At the HSE level, a tungsten-for-gallium substitution in InGaZnO4 (IGZO) [P2/m] (Ga and Zn ordered in rows, charge +1, spin 1, about Cs symmetry, nucleus: W with 5 O at 1.88 to 2.14 Å, part of the defect and with the most spin) (remark: transition-metal guests' couplings missed their lab check; much of the isotropic part may be the PAW potential's error; the PAW potential made test molecules' isotropic parts too large; the orbital term is left out, and may be large; the isotropic part lacks core polarization; in a test radical the isotropic part was over 25% off the all-electron value) shows an A_iso(¹⁸³W) of -158 MHz.